Computed values

* GeSbScTe4, neutral Te antisite on the Sb site in a sheet, 28-atom cell, chemical potentials of the pure elements: MACE-MPA-0 (machine-learned potential) ΔEf -0.70 eV
* cubic Fe3Si (111) (space group No. 221), slab thickness = 8.3 Å: DFT-PBE mean distance to the closest neighbouring atom 2.509 Å, distance between the top and bottom atomic planes of the slab 6.419 Å, shortest interatomic distance 2.504 Å
* AlPO4 (space group P21), (001) surface, 4.5 Å film: DFT-HSE06 calculated bandgap energy 7.31 eV; vs lab value: bulk AlPO4 (phase not stated): optical gap 8.1 eV
* monoclinic HfO4Ti (space group No. 12): B3LYP calculated direct band gap 5.250 eV
* InBP2 (space group P3m1): DFT-PBE N(E) within ~0.2 eV of EF 0.104 states/eV per atom
* trigonal NiPdSi (space group No. 157), neutral Ni antisite on the Pd site, periodic cell with 27 atoms: PW91 N(E) within ~0.4 eV of EF 0.237 states/eV per atom
* hexagonal NbSe4Y (space group No. 187), neutral vacant Se site (next to 3 Nb), periodic cell with 24 atoms: PBE+D3(BJ) (remark: doubtful) N(E) within ~0.4 eV of EF 0.645 states/eV per atom
* monoclinic GaAlO3 (space group C2/m), (001) surface, 16.7 Å film: DFT-PBEsol ionization potential (IP) 6.69 eV
* orthorhombic HfO5W (space group No. 26): DFT-r2SCAN volume per atom 16.3 A^3/atom
* NbS2Cl2 (space group C2/m), neutral Nb vacancy, 30-atom cell, from the pure elements: DFT-PBE (remark: doubtful: it includes the strain energy of another functional's geometry) ΔEf 5.55 eV
* rock salt MgO (001), slab thickness = 17.0 Å: DFT-r2SCAN ionization potential (IP) 5.50 eV; vs lab value: MgO (Fm-3m): ionisation energy 9.1 eV (UPS)
* rhombohedral F4KY (11-20) (space group No. 166), slab thickness = 8.1 Å: DFT (LDA) surface energy 0.58 J m⁻²
* Hg5S2Se2Te (space group Imm2), (100) surface, 6.5 Å film: PET-OMat-S (machine-learned potential) surface energy 0.15 J m⁻²
* trigonal SSeSn2Te2 (space group No. 156), substitutional Bi on the Te site (site 2 of 2), Bi doping level: 25%: DFT (LDA) N(E) within ~0.4 eV of EF 0.421 states/eV per atom
* InVC2 (space group P63mc), (10-10) surface, 5.9 Å film: DFT-PBEsol surface energy 1.57 J m⁻²
* OsSb2, (100) slab, approximately 9 Å thick, with As on the outermost Sb sites: HSEsol calculated bandgap energy 0.00 eV
* trigonal MoS5Se3W3 (space group No. 156), neutral interstitial Cu atom, 36-atom cell, chemical potentials of the pure elements: optB88-vdW (remark: doubtful: it includes the strain energy of another functional's geometry) ΔEf 1.60 eV
* trigonal PtS2 (space group No. 164), two-dimensional crystal, 4-layer: PBE+D3(BJ) mean distance to the closest neighbouring atom 2.390 Å, height difference Δz between the highest and lowest atoms 16.61 Å, mean interlayer distance 4.722 Å
* Ca2InN (space group Cmcm), (001) surface, 12.5 Å film: vdW-DF-cx (remark: doubtful) density of states at the Fermi level 0.390 states/eV per atom
* B2NP (space group R3m): DFT (LDA) calculated energy gap between occupied and unoccupied states 0.094 eV
* MgCdTe2 (space group P3m1), (11-20) surface, 9.1 Å film: DFT (LDA) mean distance to the closest neighbouring atom 2.727 Å, distance between the top and bottom atomic planes of the slab 7.254 Å, shortest interatomic distance 2.701 Å
* tetragonal Li3PS4 (100) (space group No. 121), slab thickness = 11.2 Å: DFT (LDA) conduction band minimum below the vacuum level 3.60 eV
* orthorhombic Al4TaTi (space group No. 38): DFT-PBE (remark: doubtful: it includes the strain energy of another functional's geometry) formation energy -0.33 eV/atom
* rhombohedral AuCuNi4Sn2 (space group No. 166), substitutional Co on the Ni site (next to 3 Au, 1 Cu, 6 Ni and 4 Sn), Co doping level: 25%: DFT (LDA) N(E) within ~0.4 eV of EF 0.737 states/eV per atom
* BaPb3 (space group R-3m), (0001) surface, 22.9 Å film: DFT-r2SCAN (remark: doubtful: it includes the strain energy of another functional's geometry) surface energy 0.38 J m⁻²
* tetragonal Ge2Pr2Sn (space group No. 127): DFT-PBEsol ρ_calc 7.636 g cm⁻³, mean distance to the closest neighbouring atom 2.804 Å, lattice parameter a 7.394 Å, c lattice constant 4.342 Å, mean separation ⟨d⟩ between tin and its 4 closest neighbors 2.945 Å
* orthorhombic Si2TiZr (100) (space group No. 31), slab thickness = 7.5 Å: PET-OMAD-S (machine-learned potential) surface energy 2.04 J m⁻²
* tetragonal Br2CdCsI (space group No. 123): WC (remark: doubtful: it includes the strain energy of another functional's geometry) enthalpy of mixing ΔH_mix from the Pm-3m end members CsCdBr3 and CsCdI3 9.230 meV per atom
* monoclinic S3SeSn2 (space group No. 6): PBE+D3(BJ) volume per atom 23.4 A^3/atom
* tetragonal Ni2Pt (100) (space group No. 139), slab thickness = 4.0 Å: DFT (LDA) (remark: doubtful: the cell's symmetry or starting geometry may have kept it from a lower structure) surface energy 2.65 J m⁻²
* hexagonal C2HfSi (space group No. 186): DFT-PBEsol K0 174 GPa
* rhombohedral N2TiZr (space group No. 166), neutral vacant Ti site, periodic cell with 28 atoms: optB88-vdW N(E) within ~0.4 eV of EF 0.303 states/eV per atom